We ran DFT-HSE06 on substitutional B on the Ge site in GaScGeSiO₇ in P1, No. 1 (1 in 4) and found that its computed largest eigenvalue gap in the neighborhood of the Fermi level is 3.367 eV, its computed highest occupied to lowest unoccupied eigenvalue gap is 2.190 eV, its total magnetic moment per cell is 1 μ_B and its maximum local spin moment is 0.497 μ_B.

We ran DFT-PBEsol on the (010) face of rubidium aluminate (RbAlO₂) in Pna2₁, No. 33 (11.9 Å film) (remark: doubtful: it includes the strain energy of another functional's geometry) and found that its surface formation energy is 1.25 J/m^2.

When an Al₄CoLa(001) slab in Pmma, No. 51 (13.8 Å film) is calculated with DFT (LDA), the work function Φ is 3.37 eV.

We ran DFT-PBEsol on an AlGa₅N₆(101̄0) slab in P31m, No. 157 (9.5 Å film) and found that its computed bandgap is 2.04 eV.

We ran DFT-PBE on substitutional N on the C site (site 1 of 6) in SnSi₅C₆ in P3m1, No. 156 (1 in 18) and found that its a-axis length is 3.170 Å, its lattice parameter c is 15.66 Å, its avg. dopant–NN distance (4 neighbors) is 1.951 Å and its per-atom volume change ΔV/V0 is -0.567 %.

We ran PBEsol+SOC on substitutional Sn on the Al site (site 2 of 3) in Al₆NbTi in Cmmm, No. 65 (16.7% Sn) and found that its DOS within ~0.4 eV of EF is 0.282 states/eV per atom.

We ran DFT-HSE06 on a rutile hafnium(IV) oxide(110) slab (10.4 Å film) and found that its computed bandgap is 4.40 eV. As measured, bulk HfO2 (monoclinic, P21/c) has a band gap of 5.7 eV.

When Cd₂SeTe in P4̄m2, No. 115 is calculated with B3LYP, the computed largest eigenvalue gap in the neighborhood of the Fermi level is 1.629 eV and the computed highest occupied to lowest unoccupied eigenvalue gap is 1.629 eV.

When the (010) surface of CsNC in Amm2 (11.5 Å film) is calculated with DFT-r2SCAN, the electron affinity χ is 1.08 eV.

When a NiPtSi₂(100) slab in Pmn2₁, No. 31 (3.5 Å film) is calculated with PET-OMAD-S (machine-learned potential), the surface formation energy is 1.70 J/m^2.

When a film, in (010) orientation, of AlGaInAs₃ (about 10 Å thick ({100} on the underlying tetragonal axes), with P for the outermost As) is calculated with DFT-PBE, the E_vac − E_VBM is 5.10 eV.

We ran DFT-r2SCAN on the neutral Si vacancy (site 3 of 3) in a sheet of Si₃H (32-atom cell) and found that its work function Φ is 4.74 eV.

We ran DFT (LDA) on substitutional Zn on the Li site in AlLiPI in R3m, No. 160 (1 in 7) and found that its DOS within ~0.4 eV of EF is 0.202 states/eV per atom.

We ran DFT-PBEsol on a CoReB(100) slab in Pnma, No. 62 (5.6 Å film) and found that its DOS within ~0.2 eV of EF is 0.803 states/eV per atom.

We ran DFT-PBEsol on Nb₂TiC₃ in Immm, No. 71 and found that its average distance from Nb to its 6 nearest neighbors is 2.209 Å.

When substitutional Au on the Zn site in ZnMg₂O₃ in P2/m, No. 10 (1 in 8) is calculated with AM05, the total magnetic moment per cell is 1 μ_B and the maximum local spin moment is 0.435 μ_B.

We ran DFT (LDA) on SnGe₂ in P3̄m1, No. 164 and found that its DOS within ~0.4 eV of EF is 0.059 states/eV per atom.

When substitutional Ni on the Fe site in NbFeSe₄ in P6̄m2, No. 187 (1 in 4) is calculated with rev-vdW-DF2, the ΔE_sub is 0.44 eV.

When a film, in (001) orientation, of MoW (about 10 Å thick ({211} on the underlying cubic axes)) is calculated with DFT-PBE, the work function Φ is 4.21 eV.

When a rock-salt aluminium nitride(110) slab (10.0 Å film) is calculated with DFT-PBEsol, the electron affinity χ is 3.51 eV. When AlN (wurtzite, P63mc) is measured, the electron affinity is 1.9 eV (298 K).

When a sheet of MoSeTe in P3m1 (2 layers) is calculated with DFT (LDA), the computed bandgap is 0.70 eV.

We ran DFT-HSE06 on AlBa₂SbO₆ in P4/mmm, No. 123 and found that its computed largest eigenvalue gap in the neighborhood of the Fermi level is 1.532 eV and its computed highest occupied to lowest unoccupied eigenvalue gap is 1.532 eV.

We ran DFT-PBE on the neutral Ga vacancy (site 2 of 3) in Ga₃ScO₆ in Cm, No. 8 (30-atom cell, from the pure elements) (remark: doubtful: it includes the strain energy of another functional's geometry) and found that its defect formation energy is 8.39 eV.

When Sn₄S₂TeSe₅ in Pm, No. 6 is calculated with LAK (remark: doubtful: it includes the strain energy of another functional's geometry), the ΔHf is -0.29 eV per atom.